U$_9$B$_2$N$_9$ (P3m1) by DFT (r2SCAN) (remark: the magnetic order is undecided) → magnetization M 0.74 μ_B/atom
CoPa$_2$O$_6$ (C2/m) by r2SCAN+U → magnetization M 0.00 μ_B/atom